Computed values

FeCoPtNi (space group I-4m2), (100) surface, 3.7 Å film by r2SCAN+rVV10 -> electronic density of states near the Fermi level (within about 0.2 eV) 0.944 states/eV per atom, highest spin moment of any atom 3.328 μ_B
SrCu3O4 (space group P4/mmm), neutral Cu-on-Sr antisite, 32-atom cell by r2SCAN meta-GGA -> mean outward relaxation of the nearest neighbours around the defect -0.026 Å, maximum displacement of a host atom from its unrelaxed position 0.265 Å
tellurium dioxide (space group C2/c, monoclinic), vanadium-for-tellurium substitution, 1 in 8 by rVV10 -> calculated occupied-unoccupied gap 0.590 eV
Zr6Hf2AsP7 (space group Fmm2, orthorhombic), close pair by r2SCAN meta-GGA (remark: doubtful: the reference from which the result counts may be unsound) -> pair binding energy (negative = bound) -0.021 eV
Zr3Pd2In intermetallic (space group P4/mmm, tetragonal), (110)-oriented surface, 4.4 Å film by r2SCAN+rVV10 -> electronic density of states near the Fermi level (within about 0.2 eV) 1.339 states/eV per atom
NiTeS2 (space group R-3m, rhombohedral), neutral sulfur vacancy (V_S), 28-atom cell by r2SCAN meta-GGA -> electronic density of states near the Fermi level (within about 0.4 eV) 0.543 states/eV per atom
GeBi2Te4 (space group R-3m, rhombohedral), silicon-for-tellurium substitution (Si_Te) (3-fold site), 6.25% Si by HSE06 hybrid DFT -> calculated widest DOS gap near the Fermi level E_F 0.418 eV, net μ_spin per cell 0.000 μ_B, highest spin moment of any atom 0.000 μ_B [experimental value: undoped GeBi2Te4 (R-3m): band gap = 0.18 eV]
TaWN2 (tantalum tungsten nitride) (space group P3m1, trigonal) by DFT-LDA -> electronic density of states near the Fermi level (within about 0.4 eV) 0.602 states/eV per atom
CoPt4 intermetallic (space group R-3m, rhombohedral) by DFT (PBEsol) -> E_f -0.03 eV/atom
SrAg4Zn (space group P-6m2) by HSE06 hybrid DFT -> average volume per atom 21.8 Å3/atom
Hf2NiSi2 (hafnium nickel silicide) (space group P4/mbm, tetragonal), (100)-oriented surface, 12.3 Å film by HSE06 hybrid DFT (remark: doubtful: it includes the strain energy of another functional's geometry) -> surface formation energy 2.19 J/m^2
TiTa2NbC4 (space group I-4m2), (100) surface, 4.4 Å film by HSE12s (remark: doubtful: it includes the strain energy of another functional's geometry) -> surface formation energy 1.98 J/m^2
Hf2TaGe2 (hafnium tantalum germanide) (space group P4/mbm, tetragonal) by GAM (remark: doubtful: it includes the strain energy of another functional's geometry) -> E_f -0.65 eV/atom
Sc2RuPd (space group P4/mmm), Nb substituting for Sc, 1 in 16 by r2SCAN+SOC -> electronic density of states near the Fermi level (within about 0.4 eV) 0.403 states/eV per atom
TiNbVIr intermetallic (space group F-43m, cubic), (110)-oriented surface, 10.9 Å film by r2SCAN+SOC -> surface formation energy 2.57 J/m^2
M'-type yttrium tantalate, calcium-for-yttrium substitution (Ca_Y), 1 in 4 by N12 (remark: doubtful: it includes the strain energy of another functional's geometry) -> ΔE_sub 4.17 eV